Computed values

According to HSE06, the (100) surface of La4In2O in I4/mmm (7.3 Å film) has a calculated band-gap energy of 0.00 eV.
At the PBEsol level, K2NaAu3C6 in C2/m shows an average nearest-neighbor distance around Na (CN = 8) of 2.859 Å and an average nearest-neighbor distance around K (CN = 8) of 3.002 Å.
At the PBEsol level, a Ca_{La} center in LaY2AlO6 in Pmn21 (1 out of 4) shows a total spin magnetic moment of the cell of 1 μ_B and a largest local spin magnetic moment μ_spin of 0.254 μ_B.
At the MS0 level, the (110) face of B2 LaAg (film thickness 8.0 Å) shows a WF of 2.91 eV.